Simulation summary

* H/Si(110) (H-capped everywhere but the reacting site), band of the symmetric Ge-H stretch of GeH3 bonded to Ge (one mode per cell) at the reacting site before the step GeH3* → GeH* + H2(g) (at two bonded surface atoms (Ge-GeH3 and Ge-H)), 1.3 nm² cell: GGA-PBEsol average interatomic distance in the bonds that stretch 1.539 Å
* α-cristobalite SiO2(101) surface with 4.9 single silanol groups per nm², band of the antisymmetric Hf-Cl stretch of Cl bonded to Hf (one mode per cell) at the reacting site before the step O-HfCl3* + H2S → O-HfCl2(SH)* + HCl (earlier: HfCl4 binds at O-H and loses Cl as HCl), 1.6 nm² cell: rev-vdW-DF2 average interatomic distance in the bonds that stretch 2.373 Å